Computed values

organosilicate glass (SiCOH) with 25% of its bridges as Si-CH₂-Si (Si₃₂C₁₆O₄₈H₃₂ model), one Ne atom | PBE0-D3(BJ) on r2SCAN+rVV10 geometries (remark: not checked against measurements; the glass is a bond-switching model) | insertion energy at the most favorable site (from the gas phase, negative when bound, median across 5 cells): -0.06 eV
OSG network (SiCOH) of composition Si₂₂C₂₂O₃₃H₆₆ with as many CH3 groups as silicon atoms, one Ne atom | PBE0-D3(BJ) on r2SCAN+rVV10 geometries (remark: not checked against measurements; the glass is a bond-switching model) | insertion energy at the most favorable site (from the gas phase, negative when bound, median across 5 cells): -0.06 eV
borophosphosilicate glass with three B and two P to 14 Si (modelled as Si28B6P4O75), one NO molecule | r2SCAN on r2SCAN+rVV10 geometries (remark: not checked against measurements; the glass is a bond-switching model; the search can miss sites where the gas takes an electron or reacts) | insertion energy at the most favorable site (from the gas phase, negative when bound, median across 5 cells): -0.14 eV
densified vitreous SiO₂, one N2 molecule | r2SCAN on r2SCAN+rVV10 geometries (remark: not checked against measurements; the glass is a bond-switching model) | insertion energy at the most favorable site (from the gas phase, negative when bound, median across 5 cells): 0.27 eV